Calculated properties

r²SCAN gives Mg4NiCu in P6222, no. 180 (remark: metallic, and in good metals electrons carry most of the heat) a B/G of 2.02, a longitudinal wave velocity of 5.58 km/s, a shear sound velocity of 3.05 km/s, a mean sound speed of 3.40 km/s, a Debye temperature TD of 392 K and a minimal lattice thermal conductivity (k_min) of 0.98 W m⁻¹ K⁻¹. r2SCAN+rVV10 gives Sm3CBr5 in P-1, no. 2 an effective mass of holes at 12° to the b-axis of 0.40 mₑ, a hole effective mass at 21 degrees from the direction perpendicular to the ab plane of 2.4 mₑ and a m* of holes at 6° from the normal to (100) of 6.8 mₑ.